Within LAK on r²SCAN geometries, an O atom (bonded to 2 Ga and 1 Zn; 2.81 Å from the defect) at interstitial H (charge -1; as H on metal; nearest metals Zn at 1.6 Å, Ga at 1.7 Å, Zn at 3.0 Å, Zn at 3.2 Å and Ga at 3.3 Å) in amorphous InGaZnO4 (remark: such values missed their lab check; a learned potential made the glass; usually not the lowest form at this charge) is found to have a quadrupole coupling C_Q of ¹⁷O of 4.90 MHz.
An O atom (bonded to 2 In and 2 Zn; 2.76 Å from the defect) at an O vacancy holding one H (charge +1; as H on metal; the missing O was bonded to 1 In and 3 Zn; nearest metals Zn at 1.9 Å, In at 1.9 Å, Zn at 2.1 Å, Zn at 2.6 Å and Zn at 3.3 Å) in amorphous oxide of In and Zn in the atomic ratio 1:1 was studied in r2SCAN (remark: such values missed their lab check; a learned potential made the glass), where its quadrupole coupling C_Q of ¹⁷O equals 3.57 MHz and its field-gradient asymmetry η equals 0.21.
Within HSE06 on r²SCAN geometries, an O atom (neighbours Zn at 1.94 Å (which has 4 O), Zn at 2.02 Å (4 O), In at 2.05 Å (5 O); 2.37 Å from the defect) at interstitial H (charge -1; as H on metal; nearest metals Zn at 1.6 Å, Zn at 1.9 Å, Zn at 2.1 Å, Zn at 2.3 Å and Zn at 3.0 Å) in amorphous In-Ga-Zn oxide (In:Ga:Zn = 2:1:3) (remark: such values missed their lab check; a learned potential made the glass; usually not the lowest form at this charge) is found to have a quadrupole coupling C_Q of ¹⁷O of 3.94 MHz and a field-gradient asymmetry η of 0.18.
An O atom (bonded to 3 In at 2.01 to 2.15 Å) in amorphous indium gallium zinc oxide with an atomic ratio of In:Ga:Zn = 3:1:1 (pristine structure from quench run 4) was studied in LAK on r²SCAN geometries (remark: such values missed their lab check; a learned potential made the glass), where its quadrupole coupling C_Q of ¹⁷O equals 5.36 MHz.
An O atom (bonded to 3 Ga; 3.14 Å from the defect) at interstitial H (charge +1; as a hydroxyl; nearest metals Ga at 2.5 Å, Ga at 2.5 Å, Ga at 2.7 Å, Ga at 2.8 Å and Ga at 3.1 Å) in amorphous oxide of In and Ga in the atomic ratio 1:5 was studied in LAK on r²SCAN geometries (remark: such values missed their lab check; a learned potential made the glass), where its quadrupole coupling C_Q of ¹⁷O equals 3.23 MHz.
Within LAK on r²SCAN geometries, an O atom (bonded to 2 Ga and 1 Zn; 3.14 Å from the defect) at an O vacancy holding one H (charge -1; as H on metal; the missing O was bonded to 2 In and 1 Ga; nearest metals In at 2.0 Å, In at 2.3 Å, Ga at 2.4 Å, Ga at 3.0 Å and Zn at 3.5 Å) in amorphous indium gallium zinc oxide with an atomic ratio of In:Ga:Zn = 3:1:2 (remark: such values missed their lab check; a learned potential made the glass; metals trap two of the electrons, and in HSE06 such forms are almost never as stable as charge +1) is found to have a quadrupole coupling C_Q of ¹⁷O of 5.20 MHz.
An O atom (bonded to 1 In, 1 Ga and 2 Zn at 1.79 to 2.41 Å) in amorphous In-Ga-Zn oxide (In:Ga:Zn = 1:3:2) (defect-free, quenched sample 5) was studied in HSE06 on r²SCAN geometries (remark: such values missed their lab check; a learned potential made the glass), where its quadrupole coupling C_Q of ¹⁷O equals -3.52 MHz.
An O atom (bonded to 2 In and 2 Zn; to 2 In and 1 Zn without the defect; 3.65 Å from the defect) at an O vacancy holding one H (charge -1; as H on metal; the missing O was bonded to 4 In; nearest metals Ga at 1.7 Å, In at 1.7 Å, In at 1.8 Å, In at 3.2 Å and Zn at 3.6 Å) in amorphous indium gallium zinc oxide with an atomic ratio of In:Ga:Zn = 4:1:1 was studied in HSE06 on r²SCAN geometries (remark: such values missed their lab check; a learned potential made the glass; it may ionize in a larger cell; metals trap two of the electrons, and in HSE06 such forms are almost never as stable as charge +1), where its quadrupole coupling C_Q of ¹⁷O equals 4.44 MHz.